[r2SCAN meta-GGA] Cd2Cs2O3 in P21/c: crystallographic density D_x = 6.17 g/cm3, energy relative to the most stable decomposition products = 16 meV per atom, cohesive energy = 2.95 eV atom⁻¹
[r2SCAN meta-GGA] Nb2Ta2C3As2 in P-3m1: crystallographic density D_x = 10.13 g/cm3, energy relative to the most stable decomposition products = 135 meV per atom, cohesive energy = 6.91 eV atom⁻¹, DOS at the Fermi level = 0.54 per eV per atom